Relaxed structures from a DFT study of interstitial F at the coincidence interface of NiAl(110) with N-terminated wurtzite AlN(000-1)

They can include metastable forms and reference structures, such as a clean host or a free molecule. Learned potentials proposed many of the starting structures, and made any amorphous part.

A periodic cell (Al98FN44Ni54), relaxed in r2SCAN with the first 38 atoms held:
197
Lattice="0 8.0993 0 -11.4542 0 0 0.2327 -0.3445 24.4566" pbc="T T T"
N -10.831 3.317 20.547
N -6.683 7.758 20.545
N -9.78 0.406 20.621
N -1.451 1.138 20.65
N -4.585 1.871 20.622
N -7.696 2.583 20.568
N -2.509 4.079 20.589
N -5.62 4.825 20.615
N -8.712 5.543 20.612
N -0.382 6.274 20.596
N -3.549 7.023 20.559
Al -2.155 5.847 21.09
Al -3.206 0.655 21.216
Al -6.334 1.389 21.159
Al -9.443 2.183 21.192
Al -1.115 2.923 21.241
Al -10.458 5.036 21.162
Al -5.301 6.611 21.161
Al -0.059 -0.08 21.291
Al -4.247 3.633 21.283
Al -7.349 4.309 21.256
Al -8.4 7.311 21.261
Ni -6.362 7.704 23.45
Ni -9.267 3.592 23.529
Ni -3.523 7.71 23.565
Al -10.706 1.596 23.739
Al -7.821 1.606 23.709
Al -4.938 1.633 23.685
Al -2.098 1.623 23.724
Ni -6.432 3.643 23.675
Ni -0.684 3.629 23.657
Ni -3.584 3.658 23.727
Al -7.819 5.661 23.746
Ni -9.199 7.661 23.707
Ni -0.631 7.693 23.741
Al -10.674 5.668 23.791
Al -4.978 5.652 23.759
Al -2.094 5.662 23.805
Al -10.909 3.973 1.222
Al -8.07 3.973 1.224
Al -8.02 8.029 1.223
Al -5.206 8.042 1.178
Al -2.355 8.037 1.229
Ni -9.474 1.93 1.265
Ni -0.909 1.949 1.292
Ni -6.618 1.977 1.266
Ni -3.776 1.978 1.293
Al -5.207 3.986 1.265
Al -2.332 3.986 1.255
Ni -9.457 6.004 1.325
Ni -6.63 5.992 1.333
Ni -3.79 6.015 1.298
Ni -0.888 6.008 1.301
Al -10.903 8.026 1.267
Ni -9.493 3.978 3.248
Ni -6.604 8.036 3.244
Ni -3.763 8.034 3.246
Al -10.931 1.957 3.275
Al -8.055 1.954 3.274
Al -5.176 1.96 3.272
Al -2.336 1.959 3.289
Ni -6.619 3.986 3.305
Ni -3.752 3.984 3.317
Ni -0.906 3.975 3.274
Al -10.928 6.002 3.312
Al -8.054 6.007 3.326
Al -5.182 6.009 3.315
Al -2.329 6.006 3.308
Ni -9.485 8.024 3.296
Ni -0.917 8.029 3.271
Ni -6.574 1.956 5.229
Al -10.943 -0.06 5.297
Al -5.162 -0.071 5.294
Al -2.342 -0.062 5.319
Ni -9.523 1.953 5.253
Ni -3.74 1.975 5.312
Ni -0.933 1.965 5.295
Al -10.943 3.992 5.305
Al -8.07 3.99 5.284
Al -5.174 3.985 5.339
Ni -9.524 6.023 5.344
Ni -6.591 5.985 5.331
Ni -3.736 5.999 5.338
Al -8.041 8.024 5.286
Al -2.315 3.992 5.367
Ni -0.917 6.028 5.355
Al -8.012 1.958 7.144
Ni -9.539 -0.065 7.307
Ni -6.56 -0.093 7.283
Ni -0.894 -0.051 7.328
Al -10.972 1.999 7.29
Al -5.19 1.97 7.322
Ni -9.488 4.012 7.273
Ni -6.653 4.006 7.33
Al -8.06 6.026 7.305
Ni -3.744 -0.05 7.372
Al -2.339 1.963 7.394
Ni -3.768 3.988 7.419
Ni -0.896 3.996 7.438
Al -10.927 5.973 7.399
Al -5.173 6.009 7.374
Al -2.32 6.006 7.41
Ni -9.396 1.976 8.984
Al -8.022 0.03 9.191
Ni -6.75 2.048 9.209
Al -10.855 -0.064 9.408
Al -2.248 -0.085 9.356
Al -5.248 -0.043 9.366
Ni -0.82 1.901 9.384
Ni -3.89 1.957 9.449
Ni -10.789 3.891 9.437
Al -2.341 3.931 9.432
Al -8.22 3.996 9.391
Al -5.309 4.024 9.37
Ni -9.448 6.077 9.375
Ni -6.711 6.081 9.383
Ni -0.807 5.942 9.472
Ni -3.753 6.001 9.473
Ni -3.68 -0.09 11.187
F -9.974 0.517 11.181
Al -10.086 2.327 11.233
Al -5.749 1.929 11.297
Ni -0.874 3.522 11.275
Ni -3.99 3.828 11.312
Ni -6.827 4.334 11.278
Al -10.764 5.402 11.3
Al -8.089 6.463 11.304
Ni -0.836 7.837 11.319
Al -2.259 5.856 11.421
Al -5.206 6.117 11.36
Al -2.466 1.861 11.492
N -8.353 7.238 13.032
N -3.173 0.76 13.112
N -6.267 1.452 13.072
N -9.508 2.225 13.057
N -0.14 -0.052 13.213
N -1.18 2.901 13.194
N -7.359 4.382 13.188
N -10.508 5.173 13.178
N -5.274 6.572 13.206
N -4.229 3.651 13.277
N -2.179 5.858 13.305
Al -9.805 0.386 13.552
Al -7.725 2.626 13.623
Al -10.874 3.39 13.723
Al -6.645 7.787 13.664
Al -1.411 1.132 13.816
Al -4.559 1.907 13.792
Al -2.513 4.101 13.803
Al -5.624 4.801 13.78
Al -8.737 5.53 13.774
Al -0.435 6.338 13.806
Al -3.534 7.083 13.75
N -9.772 0.386 15.526
N -7.705 2.593 15.565
N -10.83 3.345 15.624
N -8.744 5.544 15.646
N -6.67 7.772 15.58
N -1.457 1.14 15.684
N -4.576 1.864 15.666
N -2.495 4.082 15.7
N -5.622 4.814 15.671
N -0.407 6.283 15.694
N -3.541 7.054 15.656
Al -0.049 -0.047 16.208
Al -6.337 1.42 16.192
Al -9.443 2.133 16.157
Al -1.117 2.899 16.242
Al -4.246 3.632 16.24
Al -7.368 4.344 16.203
Al -10.484 5.095 16.234
Al -2.163 5.848 16.236
Al -5.297 6.583 16.199
Al -8.414 7.319 16.18
Al -3.198 0.695 16.261
N -0.068 -0.021 18.118
N -3.201 0.721 18.148
N -6.33 1.442 18.094
N -9.448 2.162 18.07
N -1.122 2.912 18.128
N -4.256 3.651 18.132
N -7.371 4.376 18.106
N -10.478 5.116 18.127
N -2.162 5.868 18.138
N -5.3 6.6 18.1
N -8.422 7.333 18.085
Al -9.784 0.421 18.71
Al -1.447 1.16 18.733
Al -4.59 1.9 18.712
Al -7.712 2.621 18.669
Al -10.825 3.349 18.666
Al -2.507 4.096 18.694
Al -5.631 4.838 18.703
Al -8.73 5.574 18.699
Al -0.398 6.316 18.687
Al -3.554 7.055 18.671
Al -6.682 7.784 18.657

A periodic cell (Al98FN44Ni54), relaxed in r2SCAN with the first 38 atoms held:
197
Lattice="0 8.0993 0 -11.4542 0 0 0.2327 -0.3445 24.4566" pbc="T T T"
N -10.831 3.317 20.547
N -6.683 7.758 20.545
N -9.78 0.406 20.621
N -1.451 1.138 20.65
N -4.585 1.871 20.622
N -7.696 2.583 20.568
N -2.509 4.079 20.589
N -5.62 4.825 20.615
N -8.712 5.543 20.612
N -0.382 6.274 20.596
N -3.549 7.023 20.559
Al -2.155 5.847 21.09
Al -3.206 0.655 21.216
Al -6.334 1.389 21.159
Al -9.443 2.183 21.192
Al -1.115 2.923 21.241
Al -10.458 5.036 21.162
Al -5.301 6.611 21.161
Al -0.059 -0.08 21.291
Al -4.247 3.633 21.283
Al -7.349 4.309 21.256
Al -8.4 7.311 21.261
Ni -6.362 7.704 23.45
Ni -9.267 3.592 23.529
Ni -3.523 7.71 23.565
Al -10.706 1.596 23.739
Al -7.821 1.606 23.709
Al -4.938 1.633 23.685
Al -2.098 1.623 23.724
Ni -6.432 3.643 23.675
Ni -0.684 3.629 23.657
Ni -3.584 3.658 23.727
Al -7.819 5.661 23.746
Ni -9.199 7.661 23.707
Ni -0.631 7.693 23.741
Al -10.674 5.668 23.791
Al -4.978 5.652 23.759
Al -2.094 5.662 23.805
Al -10.91 3.965 1.221
Al -8.071 3.964 1.226
Al -8.019 8.019 1.222
Al -5.207 8.032 1.179
Al -2.358 8.028 1.226
Ni -9.474 1.92 1.262
Ni -0.91 1.941 1.286
Ni -6.618 1.965 1.26
Ni -3.779 1.97 1.287
Al -5.209 3.977 1.265
Al -2.332 3.979 1.251
Ni -9.458 5.994 1.324
Ni -6.63 5.981 1.335
Ni -3.792 6.005 1.302
Ni -0.889 6.001 1.302
Al -10.904 8.016 1.262
Ni -6.606 8.014 3.247
Ni -3.763 8.014 3.246
Al -10.937 1.937 3.263
Al -8.054 1.934 3.267
Al -5.182 1.938 3.269
Al -2.333 1.937 3.273
Ni -9.498 3.96 3.251
Ni -6.62 3.968 3.306
Ni -3.748 3.961 3.311
Ni -0.913 3.956 3.272
Al -10.933 5.98 3.312
Al -8.058 5.986 3.327
Al -5.18 5.987 3.32
Al -2.331 5.985 3.313
Ni -9.49 8.009 3.282
Ni -0.919 8.009 3.262
Ni -9.538 1.916 5.23
Ni -6.587 1.924 5.237
Ni -3.718 1.932 5.276
Ni -0.937 1.922 5.283
Al -10.959 3.953 5.301
Al -8.078 3.955 5.278
Al -5.165 3.951 5.321
Ni -9.543 5.981 5.347
Ni -6.594 5.959 5.341
Al -10.957 7.998 5.285
Al -8.051 7.985 5.271
Al -5.156 7.989 5.29
Al -2.338 7.995 5.321
Al -2.314 3.953 5.378
Ni -3.726 5.959 5.354
Ni -0.919 5.983 5.365
Al -8.07 1.906 7.145
Al -5.134 1.91 7.243
Al -10.975 1.935 7.279
Ni -9.515 3.922 7.254
Ni -6.636 3.935 7.285
Al -8.076 5.969 7.305
Ni -9.552 7.972 7.262
Ni -6.582 7.953 7.26
Ni -0.898 7.993 7.341
Al -2.341 1.919 7.398
Ni -3.781 3.952 7.424
Al -10.921 5.913 7.43
Al -5.184 5.964 7.378
Al -2.312 5.953 7.435
Ni -3.722 7.985 7.388
Ni -0.893 3.93 7.471
Ni -6.627 1.931 9.003
Ni -9.464 1.888 9.062
Al -8.054 0.022 9.178
Al -8.193 3.93 9.289
Al -10.829 -0.113 9.371
Al -5.26 -0.093 9.351
Al -2.238 -0.12 9.389
Ni -0.817 1.872 9.402
Ni -10.762 3.877 9.432
Al -2.382 3.902 9.43
Al -5.37 4.007 9.398
Ni -9.414 6.053 9.438
Ni -6.743 6.056 9.368
Ni -3.953 1.938 9.461
Ni -0.794 5.888 9.523
Ni -3.787 5.987 9.495
Ni -3.701 -0.101 11.201
Al -10.356 2.138 11.226
Ni -0.664 -0.018 11.293
Al -5.841 1.839 11.299
Ni -0.925 3.593 11.261
Ni -4.017 3.809 11.309
Al -10.696 5.342 11.314
Al -8.135 6.68 11.332
F -7.534 2.57 11.434
Ni -7.046 4.615 11.356
Al -2.256 5.884 11.413
Al -5.238 6.106 11.385
Al -2.464 1.863 11.474
N -9.594 2.17 13.016
N -3.145 0.767 13.092
N -6.199 1.418 13.129
N -8.366 7.32 13.087
N -0.098 -0.041 13.187
N -1.179 2.927 13.187
N -10.495 5.183 13.188
N -5.259 6.578 13.226
N -4.226 3.668 13.274
N -7.365 4.428 13.27
N -2.161 5.883 13.289
Al -7.739 2.614 13.507
Al -9.804 0.407 13.649
Al -10.873 3.397 13.72
Al -6.62 7.796 13.712
Al -1.392 1.148 13.798
Al -4.529 1.919 13.792
Al -2.51 4.124 13.794
Al -5.619 4.808 13.805
Al -8.733 5.572 13.786
Al -0.421 6.348 13.798
Al -3.521 7.097 13.754
N -7.713 2.593 15.523
N -9.776 0.397 15.574
N -10.824 3.358 15.621
N -6.663 7.771 15.613
N -1.446 1.147 15.669
N -4.557 1.874 15.67
N -2.485 4.096 15.694
N -5.608 4.819 15.689
N -8.75 5.568 15.66
N -0.403 6.302 15.686
N -3.532 7.063 15.658
Al -0.052 -0.036 16.23
Al -6.334 1.438 16.175
Al -9.433 2.153 16.162
Al -1.111 2.909 16.235
Al -4.234 3.639 16.246
Al -7.37 4.345 16.175
Al -10.482 5.109 16.235
Al -2.156 5.859 16.237
Al -5.286 6.587 16.213
Al -8.408 7.327 16.206
Al -3.189 0.704 16.262
N -0.07 -0.015 18.13
N -3.195 0.724 18.149
N -6.327 1.452 18.086
N -9.445 2.171 18.075
N -1.12 2.915 18.124
N -4.249 3.656 18.136
N -7.37 4.379 18.094
N -10.48 5.123 18.128
N -2.157 5.872 18.138
N -5.293 6.605 18.11
N -8.42 7.339 18.103
Al -9.781 0.428 18.713
Al -1.446 1.166 18.738
Al -4.588 1.905 18.708
Al -7.707 2.628 18.667
Al -10.823 3.355 18.666
Al -2.503 4.1 18.695
Al -5.63 4.841 18.698
Al -8.726 5.576 18.697
Al -0.396 6.32 18.693
Al -3.549 7.059 18.673
Al -6.676 7.793 18.656

A periodic cell (Al98FN44Ni54), relaxed in r2SCAN with the first 38 atoms held:
197
Lattice="0 8.0993 0 -11.4542 0 0 0.2327 -0.3445 24.4566" pbc="T T T"
N -10.831 3.317 20.547
N -6.683 7.758 20.545
N -9.78 0.406 20.621
N -1.451 1.138 20.65
N -4.585 1.871 20.622
N -7.696 2.583 20.568
N -2.509 4.079 20.589
N -5.62 4.825 20.615
N -8.712 5.543 20.612
N -0.382 6.274 20.596
N -3.549 7.023 20.559
Al -2.155 5.847 21.09
Al -3.206 0.655 21.216
Al -6.334 1.389 21.159
Al -9.443 2.183 21.192
Al -1.115 2.923 21.241
Al -10.458 5.036 21.162
Al -5.301 6.611 21.161
Al -0.059 -0.08 21.291
Al -4.247 3.633 21.283
Al -7.349 4.309 21.256
Al -8.4 7.311 21.261
Ni -6.362 7.704 23.45
Ni -9.267 3.592 23.529
Ni -3.523 7.71 23.565
Al -10.706 1.596 23.739
Al -7.821 1.606 23.709
Al -4.938 1.633 23.685
Al -2.098 1.623 23.724
Ni -6.432 3.643 23.675
Ni -0.684 3.629 23.657
Ni -3.584 3.658 23.727
Al -7.819 5.661 23.746
Ni -9.199 7.661 23.707
Ni -0.631 7.693 23.741
Al -10.674 5.668 23.791
Al -4.978 5.652 23.759
Al -2.094 5.662 23.805
Al -10.916 3.971 1.222
Al -8.079 3.972 1.223
Al -8.026 8.031 1.218
Al -5.216 8.044 1.17
Al -2.367 8.038 1.22
Ni -9.48 1.928 1.268
Ni -0.918 1.948 1.294
Ni -6.625 1.978 1.264
Ni -3.788 1.98 1.291
Al -5.216 3.986 1.262
Al -2.34 3.985 1.252
Ni -9.463 6.003 1.314
Ni -6.637 5.992 1.324
Ni -3.801 6.016 1.29
Ni -0.896 6.008 1.29
Al -10.91 8.027 1.26
Ni -6.614 8.035 3.235
Ni -3.787 8.038 3.231
Al -10.945 1.959 3.272
Al -8.065 1.956 3.27
Al -5.198 1.96 3.272
Al -2.355 1.96 3.284
Ni -9.505 3.983 3.253
Ni -6.633 3.987 3.302
Ni -3.771 3.979 3.314
Ni -0.927 3.974 3.275
Al -10.945 6.001 3.292
Al -8.063 6.007 3.312
Al -5.194 6.008 3.304
Al -2.356 6.004 3.289
Ni -9.496 8.031 3.28
Ni -0.938 8.031 3.251
Ni -6.601 1.956 5.242
Al -10.973 -0.065 5.264
Al -5.184 -0.074 5.289
Al -2.382 -0.065 5.29
Ni -9.536 1.945 5.253
Ni -3.77 1.973 5.303
Ni -0.96 1.961 5.292
Al -10.967 3.983 5.296
Al -8.091 3.981 5.284
Al -5.198 3.98 5.337
Ni -9.541 6.021 5.302
Ni -6.597 5.981 5.311
Ni -3.762 5.988 5.332
Ni -0.961 6.024 5.303
Al -8.049 8.024 5.266
Al -2.34 3.985 5.369
Ni -9.55 -0.082 7.236
Al -8.066 1.953 7.178
Al -8.056 6.011 7.246
Ni -6.583 -0.09 7.28
Ni -0.964 -0.038 7.265
Al -10.978 1.979 7.28
Al -5.222 1.964 7.318
Ni -9.523 3.964 7.277
Ni -6.68 3.991 7.327
Al -11.004 5.967 7.295
Ni -3.771 -0.06 7.366
Al -2.383 1.963 7.386
Ni -3.81 3.986 7.425
Al -5.205 6.006 7.381
Al -2.344 5.99 7.397
Ni -0.915 3.953 7.452
Ni -9.473 1.875 9.101
Ni -9.506 6.026 9.059
Al -10.936 -0.081 9.242
Al -8.067 0.024 9.17
Ni -6.771 2.049 9.207
Al -5.281 -0.056 9.362
Al -2.265 -0.098 9.351
Ni -0.853 1.902 9.361
Ni -3.95 1.953 9.441
Al -2.376 3.919 9.427
Al -8.277 3.97 9.409
Al -5.361 4.041 9.389
Ni -6.802 6.099 9.414
Ni -10.799 3.888 9.454
Ni -0.804 5.901 9.461
Ni -3.752 6 9.474
Ni -3.707 -0.117 11.182
Al -10.328 2.145 11.233
Ni -0.71 0.107 11.262
Al -5.755 1.957 11.294
Ni -0.949 3.487 11.3
Ni -3.995 3.832 11.312
Ni -6.899 4.405 11.302
F -9.789 6.727 11.28
Al -10.798 5.235 11.352
Al -2.225 5.902 11.396
Al -5.189 6.085 11.362
Al -7.983 6.616 11.396
Al -2.54 1.84 11.452
N -9.519 2.146 13
N -3.154 0.763 13.096
N -6.237 1.463 13.075
N -8.274 7.276 13.149
N -0.077 -0.044 13.172
N -1.144 2.926 13.239
N -7.353 4.369 13.213
N -10.48 5.134 13.218
N -5.248 6.572 13.209
N -4.202 3.67 13.284
N -2.136 5.883 13.278
Al -9.762 0.371 13.635
Al -7.726 2.604 13.598
Al -10.841 3.365 13.744
Al -3.505 7.087 13.744
Al -6.581 7.809 13.722
Al -1.379 1.141 13.787
Al -4.531 1.926 13.787
Al -2.481 4.123 13.797
Al -5.61 4.798 13.788
Al -8.709 5.532 13.8
Al -0.396 6.342 13.803
N -9.756 0.383 15.568
N -7.697 2.584 15.556
N -10.799 3.334 15.641
N -3.519 7.053 15.65
N -6.63 7.778 15.622
N -1.436 1.134 15.666
N -4.553 1.87 15.662
N -2.473 4.093 15.697
N -5.606 4.814 15.677
N -8.723 5.545 15.668
N -0.385 6.292 15.689
Al -0.039 -0.044 16.226
Al -6.313 1.431 16.203
Al -9.422 2.132 16.184
Al -1.1 2.897 16.231
Al -4.222 3.638 16.238
Al -7.352 4.338 16.204
Al -10.466 5.094 16.236
Al -2.141 5.854 16.238
Al -5.269 6.579 16.214
Al -8.384 7.316 16.197
Al -3.178 0.696 16.255
N -0.06 -0.019 18.127
N -3.19 0.721 18.143
N -6.316 1.448 18.1
N -9.435 2.162 18.086
N -1.113 2.91 18.122
N -4.243 3.652 18.13
N -7.359 4.374 18.107
N -10.47 5.117 18.128
N -2.15 5.87 18.139
N -5.284 6.597 18.109
N -8.409 7.333 18.096
Al -9.773 0.419 18.716
Al -1.44 1.162 18.736
Al -4.577 1.903 18.713
Al -7.7 2.622 18.677
Al -10.818 3.35 18.667
Al -2.496 4.097 18.693
Al -5.619 4.836 18.705
Al -8.72 5.573 18.701
Al -0.389 6.316 18.693
Al -3.541 7.056 18.674
Al -6.668 7.785 18.659

A periodic cell (Al98FN44Ni54), relaxed in r2SCAN with the first 38 atoms held:
197
Lattice="0 8.0993 0 -11.4542 0 0 0.2327 -0.3445 24.4566" pbc="T T T"
N -10.831 3.317 20.547
N -6.683 7.758 20.545
N -9.78 0.406 20.621
N -1.451 1.138 20.65
N -4.585 1.871 20.622
N -7.696 2.583 20.568
N -2.509 4.079 20.589
N -5.62 4.825 20.615
N -8.712 5.543 20.612
N -0.382 6.274 20.596
N -3.549 7.023 20.559
Al -2.155 5.847 21.09
Al -3.206 0.655 21.216
Al -6.334 1.389 21.159
Al -9.443 2.183 21.192
Al -1.115 2.923 21.241
Al -10.458 5.036 21.162
Al -5.301 6.611 21.161
Al -0.059 -0.08 21.291
Al -4.247 3.633 21.283
Al -7.349 4.309 21.256
Al -8.4 7.311 21.261
Ni -6.362 7.704 23.45
Ni -9.267 3.592 23.529
Ni -3.523 7.71 23.565
Al -10.706 1.596 23.739
Al -7.821 1.606 23.709
Al -4.938 1.633 23.685
Al -2.098 1.623 23.724
Ni -6.432 3.643 23.675
Ni -0.684 3.629 23.657
Ni -3.584 3.658 23.727
Al -7.819 5.661 23.746
Ni -9.199 7.661 23.707
Ni -0.631 7.693 23.741
Al -10.674 5.668 23.791
Al -4.978 5.652 23.759
Al -2.094 5.662 23.805
Al -10.909 3.971 1.221
Al -8.073 3.971 1.225
Al -8.021 8.026 1.221
Al -5.21 8.039 1.178
Al -2.361 8.035 1.228
Ni -9.474 1.927 1.262
Ni -0.911 1.947 1.288
Ni -6.621 1.972 1.261
Ni -3.783 1.977 1.29
Al -5.212 3.984 1.264
Al -2.336 3.984 1.251
Ni -9.457 6.003 1.323
Ni -6.633 5.989 1.331
Ni -3.796 6.013 1.299
Ni -0.891 6.007 1.301
Al -10.905 8.023 1.264
Ni -6.611 8.029 3.246
Ni -3.776 8.027 3.246
Al -8.056 1.95 3.27
Al -10.934 1.951 3.268
Al -5.189 1.952 3.272
Al -2.346 1.951 3.276
Ni -9.494 3.978 3.25
Ni -6.624 3.981 3.306
Ni -3.763 3.976 3.311
Ni -0.913 3.97 3.265
Al -10.932 5.996 3.309
Al -8.057 6 3.328
Al -5.191 6.002 3.318
Al -2.338 5.999 3.306
Ni -9.485 8.024 3.284
Ni -0.923 8.023 3.266
Ni -9.526 1.929 5.243
Ni -6.591 1.944 5.242
Ni -0.95 1.947 5.273
Ni -3.746 1.951 5.294
Al -10.951 3.973 5.293
Al -8.077 3.973 5.286
Al -5.179 3.972 5.334
Ni -9.532 6.002 5.347
Ni -6.599 5.977 5.348
Ni -3.747 5.986 5.34
Ni -0.923 6.005 5.35
Al -10.954 8.018 5.283
Al -8.048 8.007 5.281
Al -5.173 8.014 5.299
Al -2.348 8.019 5.314
Al -2.333 3.976 5.353
Al -8.053 1.933 7.17
Al -11.007 1.971 7.246
Ni -0.901 -0.083 7.327
Al -5.172 1.948 7.293
Ni -9.501 3.944 7.274
Ni -6.65 3.975 7.321
Al -8.074 6 7.315
Ni -9.547 7.985 7.27
Ni -6.588 7.987 7.295
Ni -3.736 -0.066 7.376
Al -2.338 1.948 7.392
Ni -3.778 3.973 7.426
Ni -0.935 3.975 7.39
Al -10.928 5.935 7.405
Al -5.182 5.996 7.384
Al -2.335 5.993 7.404
Ni -9.536 1.892 9.002
Ni -6.684 1.995 9.128
Al -8.062 0.071 9.223
Ni -10.862 3.957 9.34
Al -10.853 -0.075 9.378
Al -5.246 -0.053 9.358
Al -2.236 -0.07 9.371
Ni -0.782 1.905 9.427
Ni -3.865 1.957 9.437
Al -2.343 3.933 9.426
Al -8.212 3.963 9.35
Al -5.337 4.024 9.39
Ni -9.433 6.114 9.391
Ni -6.731 6.083 9.38
Ni -3.75 6.017 9.483
Ni -0.85 5.964 9.454
F -8.62 3.47 11.109
Ni -3.67 -0.046 11.196
Al -10.101 2.35 11.22
Al -5.709 1.904 11.264
Ni -0.844 3.602 11.257
Ni -3.999 3.828 11.314
Al -10.771 5.495 11.281
Al -8.096 6.585 11.309
Ni -0.696 7.888 11.302
Ni -6.771 4.505 11.355
Al -2.248 5.891 11.417
Al -5.186 6.163 11.387
Al -2.439 1.919 11.505
N -3.152 0.772 13.107
N -6.261 1.472 13.051
N -9.541 2.144 13.059
N -8.357 7.278 13.054
N -0.097 -0.052 13.182
N -1.183 2.901 13.16
N -10.49 5.168 13.16
N -5.253 6.604 13.237
N -4.212 3.667 13.282
N -7.331 4.399 13.259
N -2.162 5.874 13.3
Al -9.796 0.377 13.629
Al -7.728 2.628 13.619
Al -10.87 3.379 13.704
Al -6.632 7.812 13.676
Al -1.388 1.13 13.8
Al -4.549 1.924 13.781
Al -2.5 4.114 13.798
Al -5.603 4.821 13.795
Al -8.721 5.543 13.772
Al -0.415 6.335 13.796
Al -3.515 7.101 13.759
N -9.77 0.384 15.565
N -7.706 2.591 15.563
N -10.822 3.349 15.61
N -8.74 5.555 15.648
N -6.664 7.78 15.589
N -1.441 1.141 15.669
N -4.568 1.868 15.659
N -2.478 4.085 15.695
N -5.601 4.821 15.686
N -0.397 6.29 15.684
N -3.525 7.061 15.662
Al -0.047 -0.047 16.227
Al -6.33 1.428 16.196
Al -9.439 2.14 16.166
Al -1.105 2.901 16.237
Al -4.232 3.636 16.24
Al -7.357 4.35 16.188
Al -10.476 5.1 16.23
Al -2.151 5.852 16.236
Al -5.284 6.591 16.202
Al -8.404 7.319 16.196
Al -3.187 0.703 16.258
N -0.067 -0.02 18.127
N -3.194 0.725 18.145
N -6.324 1.447 18.095
N -9.445 2.166 18.075
N -1.116 2.912 18.124
N -4.247 3.652 18.132
N -7.367 4.379 18.099
N -10.475 5.118 18.123
N -2.156 5.869 18.137
N -5.294 6.605 18.103
N -8.416 7.334 18.095
Al -9.78 0.423 18.713
Al -1.444 1.163 18.738
Al -4.584 1.903 18.712
Al -7.707 2.626 18.669
Al -10.821 3.352 18.668
Al -2.502 4.097 18.695
Al -5.626 4.841 18.699
Al -8.725 5.574 18.699
Al -0.394 6.316 18.692
Al -3.548 7.058 18.67
Al -6.675 7.788 18.66
